DFT results

Q: What does HSE06 ΔSCF on r2SCAN+rVV10 geometries give for a surface F atom (bonded to Hf, and to Al of the adsorbate; 0.5 Å below the adsorbate-free surface's top heavy atom) beside intact adsorbed AlMe2Cl on fluorinated monoclinic HfO2(-111) surface (18.3 F/nm²) (surface coverage 0.76 nm⁻²) (remark: its lab check passed, but had no case like this; the surface is metastable, as it has a lower form; a bond of the surface opens)?
A: The core-level F 1s binding energy (from the vacuum level of the adsorbate-free surface, calibrated to one measured line) is 692.67 eV.